Simulation summary

HSE06 on r2SCAN geometries run on a-InGaZnO4 obtained at a quenching rate of 270 K ps⁻¹, Zn atom (bonded to 5 O; 2.32 Å from the defect) at interstitial H (charge -1; as H on metal; nearest metals Ga at 1.6 Å, Zn at 2.3 Å, Zn at 2.5 Å, In at 3.1 Å and Ga at 3.1 Å) (remark: such values missed their lab check; a learned potential made the glass; usually not the lowest form at this charge; the sign means little, as η is near 1) finished: ⁶⁷Zn quadrupolar coupling constant C_Q = -24.1 MHz